Computed values

crystal & system & method & d(Rh–C) at the transition state for the bond being cleaved [Å] & magnitude of the imaginary vibrational wavenumber at the saddle point, slab kept rigid [cm⁻¹] & net QTAIM charge on the adsorbate in the transition state [e] & ΔE$_{ZPE}$‡ for the forward reaction [eV] \\
\hline
surface step RhCl(CO)$_{2}$(ads) → RhCl(CO)(ads) + CO(ads) on Al/Rh-terminated RhAl(110) with a preadsorbed CH$_{3}$CH(CH$_{2}$)CH$_{3}$ coverage of 3.0 nm⁻² & A = 1.01 nm² & rev-vdW-DF2 & 2.35 & 88 & -1.41 & -0.03 \\